With LAK on r²SCAN geometries, we obtain for a Ga atom (bonded to 5 O at 1.86 to 2.01 Å) in amorphous InGaZnO$_4$ (non-defective cell, melt-quench realization 6) (remark: such values missed their lab check; a learned potential made the glass) a nuclear quadrupole coupling constant C_Q of ⁷¹Ga of 13.1 MHz.